gas-phase reaction Al(EtCp) → Al(CH3) + cyclo[C(CH2)CHCHCHCH] by transition-state theory on CCSD(T)//PBE0-D3(BJ) with Lindemann falloff (remark: the same calculation in ωB97M-V missed its lab check on main-group rates) -> log10 of the rate constant in s⁻¹ (300 °C, in 100 Pa of N2) -10.7